Computed values

SnTiS2Se2 (P3m1), on the lattice of SnNbS2Se2 by PBE+D3(BJ) => mean distance to the nearest neighbour 2.567 Å, mean distance from the Ti site to its 6 nearest neighbours 2.531 Å
ZnTiO3 (Pm-3m), on the lattice of CdTiO3 by r2SCAN => mean distance to the nearest neighbour 2.085 Å, mean distance from the Zn site to its 12 nearest neighbours 2.723 Å
α-AlF3 (R-3c), under +2.25% shear between [1-100] and [11-20] by PBEsol => mean distance to the nearest neighbour 1.805 Å, shortest distance from Al to its first shell of neighbours 1.799 Å, longest distance from Al to its first shell of neighbours 1.817 Å
CdZn5O6 (Cm), (100)-plane biaxial strain: +2.4%, cell clamped out of plane by PBE => mean distance to the nearest neighbour 2.040 Å, shortest distance from Cd to its first shell of neighbours 2.199 Å, longest distance from Cd to its first shell of neighbours 2.254 Å
ZrGe2N4 (R3m), +3% uniaxial deformation along [0001], cell otherwise fixed by PBEsol => mean distance to the nearest neighbour 1.984 Å, shortest distance from Ge to its first shell of neighbours 1.870 Å, longest distance from Ge to its first shell of neighbours 2.124 Å
ordered Mg0.5Zn0.5O (P3m1), -3% uniaxial deformation along [0001], cell otherwise fixed by PBEsol => mean distance to the nearest neighbour 1.956 Å, shortest distance from O to its first shell of neighbours 1.948 Å, longest distance from O to its first shell of neighbours 1.973 Å
InGaBiCl (P3m1), lattice fixed to that of InGaSbCl by rev-vdW-DF2 => mean distance to the nearest neighbour 2.784 Å, mean distance from the Bi site to its 3 nearest neighbours 2.951 Å
WMoO6, sheet, +1.5% uniaxial strain along a shortest lattice vector, other dimensions held by PBE => mean distance to the nearest neighbour 1.789 Å, height between the outermost atoms 6.382 Å, shortest distance from O to its first shell of neighbours 1.678 Å, longest distance from O to its first shell of neighbours 2.037 Å
Al2Cu (C2/m), +1% biaxial strain in the (001) plane, other dimensions held by r2SCAN => mean distance to the nearest neighbour 2.627 Å, shortest distance from Al to its first shell of neighbours 2.615 Å, longest distance from Al to its first shell of neighbours 2.875 Å
TaB2 (P63/mmc), lattice fixed to that of WB2 by r2SCAN => mean distance to the nearest neighbour 1.924 Å, mean distance from the Ta site to its 10 nearest neighbours 2.345 Å
Al3PAsSb (P3m1), +2% uniaxial deformation along [11-20], cell otherwise fixed by PBE => mean distance to the nearest neighbour 2.481 Å, shortest distance from Sb to its first shell of neighbours 2.611 Å, longest distance from Sb to its first shell of neighbours 2.689 Å
wurtzite GaP (P63mc), (10-10)-plane biaxial strain: +1.6%, cell clamped out of plane by PBE => mean distance to the nearest neighbour 2.396 Å, shortest distance from Ga to its first shell of neighbours 2.396 Å, longest distance from Ga to its first shell of neighbours 2.426 Å
ordered Mg0.75Zn0.25O (Pm-3m), under +3.6% shear between [001] and [110] by PBE => mean distance to the nearest neighbour 2.137 Å, shortest distance from Mg to its first shell of neighbours 2.137 Å, longest distance from Mg to its first shell of neighbours 2.137 Å
WSeTe, free-standing 2D crystal, +2.4% in-plane biaxial strain by PBE => mean distance to the nearest neighbour 2.637 Å, height between the outermost atoms 3.437 Å, shortest distance from Te to its first shell of neighbours 2.742 Å, longest distance from Te to its first shell of neighbours 2.742 Å
Nb2WMoS8 (Cm), -3.6% biaxial strain in the (100) plane, other dimensions held by PBE+D3(BJ) => mean distance to the nearest neighbour 2.397 Å, shortest distance from Mo to its first shell of neighbours 2.389 Å, longest distance from Mo to its first shell of neighbours 2.393 Å
MgCd2S3 (P63mc), (10-10)-plane biaxial strain: +2%, cell clamped out of plane by PBE => mean distance to the nearest neighbour 2.547 Å, shortest distance from S to its first shell of neighbours 2.506 Å, longest distance from S to its first shell of neighbours 2.610 Å